Calculated properties

Q: What does r2SCAN meta-GGA give for the (10-13) surface of ScCu2P2 [P-3m1]?
A: The surface energy γ is 0.94 J m-2.

Q: What does r2SCAN+DMFT at 600 K with a fixed double counting give for hexagonal VSi2 (double counting: fixed, kelvin: 600, wavelength: 633)?
A: The paramagnetic gap from the DMFT optics calculation is 0.0 eV, the 633 nm optical reflectivity within DMFT is 50 %, the α_DMFT(λ = 633 nm) is 50.9 per μm, the ∫σ_DMFT(ω)dω/∫σ_band(ω)dω for ħω below 0.5 eV is 96 %, the α_sol (flat metal surface, DMFT) is 51 % and the daylight transmittance of a 10 nm film of the metal from dynamical mean-field theory is 23 %.
Measurements on VSi2 (P6222) find a band gap of 0 eV (a metal, no gap).

Task: estimate the HSE06 hybrid DFT result for B1 C4 Cu1 N4 [#215].
Answer: computed electronic band gap 4.78 eV

Q: What does the bands' velocities (r2SCAN, with PBEsol's spin-orbit correction) give for SrAu3Ga4 [P4/mmm]?
A: The plasma frequency (r2SCAN, with any SOC correction) is 5.65 eV.